Simulation summary

[PBEsol] Co3Ag3Sn2 in Pmm2: density of states within about 0.4 eV of the Fermi level = 1.007 states/eV per atom, spin polarisation near the Fermi level = -58.71 %, largest spin moment on one atom = 1.389 μB
[LAK] Ge2CO2 in I-4m2, two-dimensional (2D) nanosheet, 4 monolayers (remark: doubtful): hole mass (harmonic mean over directions) = 0.643 m_e